With RPBE ΔSCF on r2SCAN+rVV10 geometries, we obtain for an O atom (bonded to C, and to Ir of the surface) of intact adsorbed CF3COOH on Ir(111), with a quarter layer of O in fcc hollows (2×2) (coverage 0.98 per nm²) (remark: its lab check passed, but had no case like this; at best metastable, as a reacted form is lower; a bond of the surface opens) an E_B(O 1s) (E_F = 0, calibrated to one experimental line) of 530.38 eV.
Calculations on the dissociation step *AlH(CH₃) → *AlH + *CH₃ on the (110) facet of RhAl terminated by both Al and Rh with harmonic transition-state theory on RPBE//rev-vdW-DF2 (remark: a bond is so stretched that an adsorbate may be little more than its pieces; the barrier may be far too high, as the path may not begin at the reactant's lowest pose) yield a log₁₀ of the forward rate constant k_f (s⁻¹) at 200 °C of -4.1, a log₁₀ of the forward rate constant k_f (s⁻¹) at 300 °C of -1.3 and a log₁₀ of the forward rate constant k_f (s⁻¹) at 400 °C of 0.7.
Calculations on the gas-phase bond fission of MoOBr₂ yielding MoOBr + Br with CCSD(T)//ωB97X-D3(BJ) (remark: not checked against measurements; some of this molecule's thresholds have a large triples correction) yield an energy required to break the bond at T = 0 K of 3.76 eV.
Calculations on the gas-phase reaction Hf(NMe2)3(hmds) → Hf(NMe2)3 + hmds (hmds: bis(trimethylsilyl)amido) with PBE0-D3(BJ) yield a Hf-N bond distance to the departing ligand in the reactant complex of 2.070 angstrom, a total Wiberg-Mayer bond order to the leaving ligand of 0.88, a k_rel (relaxed force constant) of the bond undergoing dissociation of 250 N/m, a net charge on the dissociating ligand in the undissociated reactant from Bader analysis of -0.65 e and a vertical electronic dissociation energy (unrelaxed fragments) of 516 kJ/mol.
With HSE06 hybrid DFT, we obtain for H on O's site in alpha-Ga2O3 (R-3c) a distance between H and its nearest neighbor Ga in the +1 charge state of 1.87 angstrom and an off-center displacement of H (charge state +1) of 0.25 angstrom.
With DD-PBE0 on HSE06 geometries, we obtain for substitutional B on the Si site neighboring the H interstitial (B_Si–Hᵢ) in 4H-SiC (4H polytype, charge -1, spin 1/2, on the hexagonal site of Si, about C3v symmetry, nucleus: C with 4 Si at 1.88 to 1.91 Å, 4.33 Å from the atom with the most spin, mean of 3 alike) a carbon-13 contact hyperfine coupling of 28.4 MHz, a dipolar ¹³C hyperfine coupling constant T (A∥ = a_iso + 2T) of 1.37 MHz and a net unpaired spin inside the atomic Voronoi polyhedron of 0.017 electrons.
With transition-state theory on optB88-vdW//r2SCAN+rVV10, we obtain for the reaction MoO2Cl2 → MoO2Cl* + Cl* at a full inhibitor layer of HCOOH (bound by HCOOH → CHO2* + ½ H2; 5.6 per nm²), less one molecule per cell, on clean TiN(100) surface (A = 1.78 nm², P = 10 Pa) (remark: not checked against measurements; from a constrained structure, not a true saddle; the product can fall back, so it assumes a further step that takes 1 s; with estimated vibrations) a log10 of the net rate per site in s⁻¹ at 250 °C, for this reaction in the absence of competing ones of 0.9, a log10 of the net rate per site in s⁻¹ at 400 °C, for this reaction in the absence of competing ones of -0.2 and a log10 of the net rate per site in s⁻¹ at 550 °C, for this reaction in the absence of competing ones of -2.7.
With ωB97X-D3(BJ), we obtain for gaseous WF2Cl3 (name: trichlorodifluorotungsten) a largest chlorine–tungsten–fluorine bond angle of 112 degrees and an angle F-W-F of 136 degrees.
Calculations on gaseous Ag(C2H4) (name: (ethylene)silver) with binary-encounter-Bethe (BEB) theory on Hartree-Fock orbitals with an ωB97M-V threshold (remark: not checked against measurements; Hartree-Fock's electronic state may differ from DFT's) yield a maximum total electron-impact ionization cross section of 10.6 Å² and a position of the maximum in the electron ionisation cross-section of 71 eV.
Calculations on S migration by the interstitial mechanism in NiAl (Pm-3m) with PBEsol on rescaled r2SCAN geometries (remark: not checked against measurements; the small cell strains the saddle, raising its energy) yield a 3D migration energy barrier E_m without zero-point correction of 0.43 eV and an energy barrier to diffusion in 3D with zero-point vibrational energy from r2SCAN of 0.42 eV.
Calculations on adsorbed CHCCHCHCC on Ru(101̄1) with optB88-vdW//rev-vdW-DF2 (remark: the same calculation in rev-vdW-DF2 missed its lab check) yield a ΔE_f [CH₄(g)/H₂(g) reference] of 5.18 eV.
Calculations on Gd-substituted wurtzite GaN (41.7% cation-site substitution) (σ = 0, single SQS configuration, Ga₂₈Gd₂₀N₄₈) with HSE06 hybrid DFT (remark: not checked against measurements) yield an ε_11^S (static, ⊥ c) of 12.29 and an ε_33^S (static) of 14.69.